RPBE predicts that the cubic magnesium silicide(110) surface (thickness t = 6.7 Å) (remark: doubtful) has an E_vac − EF of 3.99 eV.

PBEsol predicts that the (10-10) surface of alpha-Zr (space group P63/mmc) (13.8 Å film) has an E_vac − EF of 3.89 eV. Experiment gives Zr (P63/mmc) a work function of 4.21 eV (polycrystal, thermionic).

PBEsol gives the C1 Cr2 N1 Nb2(010) surface (space group P21/m, No. 11) (thickness t = 6.1 Å) (remark: doubtful: a missing or small moment may come from starting with too little spin, or none) an E_vac − EF of 3.86 eV.

PBEsol gives the Al1 Os2 Ta1(110) surface (space group Fm-3m, No. 225) (thickness t = 8.7 Å) an E_vac − EF of 4.83 eV.